First-principles data

Fe3CoNi3 (Imm2, no. 44) by MACE-MPA-0 (machine-learned potential) => G_VRH 68.19 GPa, modulus of elasticity (Hill average) 180.4 GPa
GaAl3As2SbP (Pm) by SevenNet-0 (machine-learned potential) => G_VRH 27.42 GPa, modulus of elasticity (Hill average) 72.07 GPa, frequency of the highest optical mode at Γ in the computed cell 361.6 1/cm, E_mix (ref. GaAl3As2Sb2 and GaAl3As2P2, both Pm) 10.78 meV atom⁻¹, Voigt-Reuss-Hill Poisson ratio ν_VRH 0.314, empirical-model Hv 4.141 GPa